Calculated properties

formula; method; remark; result
GaSb (110) (F-43m) with a LaRu2 (110) (Fd-3m) overlayer; r²SCAN+rVV10; this method failed a lab check: work of separation; work of separation 2.32 J/m2
GaSb (100) (F-43m) with a Ni3Sn4 (001) (C2/m) overlayer; r²SCAN+rVV10; this method failed a lab check: work of separation; work of separation 1.32 J/m2
TiB2 (0001) (P6/mmm) with an Ac (111) (Fm-3m) overlayer; r²SCAN+rVV10; -; "work of separation 3.99 J/m2; shortest distance across the interface 2.61 Å; work function difference (Ac minus TiB2) -3.09 eV"
HfO2 (011) (Pbca) with a PtCoO2 (0001) (R-3m) overlayer; r²SCAN+rVV10; this method failed a lab check: work of separation; work of separation 2.79 J/m2
Si3Ge (112) (P-4m2) [diamond structure (110)] with an Al (110) (Fm-3m) overlayer; r²SCAN+rVV10; this method failed a lab check: work of separation; work of separation 1.90 J/m2
GaAs (111)A (F-43m) with a Cs2TeBr6 (111) (Fm-3m) overlayer, lattice match 2; r²SCAN+rVV10; -; "work of separation 0.417 J/m2; shortest distance across the interface 2.88 Å; dipole-induced potential shift at the interface -0.576 eV"
HfSiO4 (100) (I41/amd) with a MoSe2 (0001) (P63/mmc) overlayer; r²SCAN+rVV10; -; "work of separation 0.406 J/m2; shortest distance across the interface 2.98 Å; dipole-induced potential shift at the interface -0.239 eV"
BaS (100) (Fm-3m) with a MgF2 (101) (P42/mnm) overlayer, lattice match 2; r²SCAN+rVV10; -; "work of separation 0.651 J/m2; shortest distance across the interface 2.58 Å; dipole-induced potential shift at the interface 0.973 eV"
SrMnO3 (100) (Pm-3m) with a BeSe (100) (F-43m) overlayer; r²SCAN+rVV10; -; "work of separation 2.19 J/m2; shortest distance across the interface 1.48 Å; dipole-induced potential shift at the interface -0.703 eV"
Zr (10-10) (P63/mmc) with a Co2B (101) (I4/mcm) overlayer; r²SCAN+rVV10; -; "work of separation 4.84 J/m2; shortest distance across the interface 2.35 Å; work function difference (Co2B minus Zr) 0.588 eV"
GaP (110) (F-43m) with a Sr3P2O8 (0001) (R-3m) overlayer; r²SCAN+rVV10; -; "work of separation 0.270 J/m2; shortest distance across the interface 3.23 Å; dipole-induced potential shift at the interface -0.527 eV"
CuGaS2 (101) (I-42d) with a SrZn2P2 (10-11) (P-3m1) overlayer; r²SCAN+rVV10; -; "work of separation 0.685 J/m2; shortest distance across the interface 2.24 Å; dipole-induced potential shift at the interface -0.766 eV"
AlF3 (01-12) (R-3c) with a Pt (111) (Fm-3m) overlayer, lattice match 4; r²SCAN+rVV10; this method failed a lab check: work of separation; work of separation 0.360 J/m2
PrB6 (111) (Pm-3m) with a W (111) (Im-3m) overlayer; r²SCAN+rVV10; -; "work of separation 3.13 J/m2; shortest distance across the interface 2.06 Å; work function difference (W minus PrB6) 0.239 eV"
Cu3Sn (001) (Pmmn) with a TaNi3 (010) (Pmmn) overlayer; r²SCAN+rVV10; -; "work of separation 3.57 J/m2; shortest distance across the interface 2.30 Å; work function difference (TaNi3 minus Cu3Sn) 0.237 eV"
W (100) (Pm-3n) with a MgAg (100) (Pm-3m) overlayer; r²SCAN+rVV10; -; "work of separation 3.20 J/m2; shortest distance across the interface 2.74 Å; work function difference (MgAg minus W) -0.967 eV"